Calculated properties

Within DFT (PBEsol), V3W2C3 (I4/mmm) is found to have a bulk modulus of 306 GPa.

Ti₅Mn₄ (No. 139) (treated as non-magnetic) was studied in DFT (r2SCAN), where its computed band gap equals 0.00 eV.